Computed values

MACE-MPA-0 (machine-learned potential) run on FeNbBC (P4/nmm) finished: volume = 10.1 Å³/atom
r2SCAN run on B8P6SbAs (Amm2), -3.6% uniaxial strain along [001] finished: hole mass (harmonic mean over directions) = 0.319 m_e, energy relative to the unstrained cell = 15.41 meV/atom, uniaxial stress, positive in tension = -10.63 GPa
r2SCAN run on In3CuSr (I4mm) finished: energy of formation = -0.39 eV/atom
PBEsol run on SnIn3Ag8 (R3m), +3% uniaxial strain along [0001] finished: volume = 19.7 Å³/atom
PBEsol run on NiCo10Fe (Pmm2), at 5 GPa finished: density of states within about 0.4 eV of the Fermi level = 1.056 states/eV per atom, spin polarisation near the Fermi level = -36.81 %, largest spin moment on one atom = 2.363 μB
PBEsol+D3 run on Au4MgSb2 (P42/mnm) finished: density of states within about 0.4 eV of the Fermi level = 0.290 states/eV per atom
r2SCAN run on PbCdSeTe (P4/nmm), at 2 GPa finished: median energy of the optical transitions = 2.606 eV
PET-MAD-S 1.6+D3(BJ) (machine-learned potential) run on tellurantimony (Sb2Te3), +1.12% shear strain between [1-100] and [0001] finished: energy relative to the unstrained cell = 0.255 meV/atom, shear stress = 0.220 GPa
AM05 run on Mn4FePtNi4 (P4mm), +1.6% biaxial strain in the (001) plane finished: density of states within about 0.2 eV of the Fermi level = 0.829 states/eV per atom, spin polarisation near the Fermi level = -13.82 %, largest spin moment on one atom = 3.435 μB
AM05 run on Pt4MgCa2Ge3 (P-4m2) (remark: doubtful: it includes the strain energy of another functional's geometry) finished: energy of formation = -0.77 eV/atom
PBEsol run on Ga2NiCo2AuFe2 (P-4m2) finished: transverse speed of sound in a polycrystal = 2.419 km/s, elastic Debye temperature = 351.8 K
r2SCAN run on antiperovskite AlYb3C (Pm-3m), on the lattice of Yb3InC finished: reflectance at 589 nm = 59.63 %, refractive index at 589 nm = 1.028, extinction coefficient at 589 nm = 2.464, refractive index at 193 nm = 0.872, extinction coefficient at 193 nm = 1.173
PET-OMat-S (machine-learned potential) run on HgLi2SiS2Se2 (Aem2) finished: energy of formation = -0.79 eV/atom
rev-vdW-DF2 run on In2AlPdRh2Zr3 (Amm2) finished: density of states within about 0.2 eV of the Fermi level = 0.529 states/eV per atom
HSE03 run on GaTlZnSe2Te2 (C2) finished: computed smallest direct gap = 0.885 eV, hole mass (harmonic mean over directions) = 0.210 m_e
WC run on CoVSi (F-43m) finished: computed smallest direct gap = 1.018 eV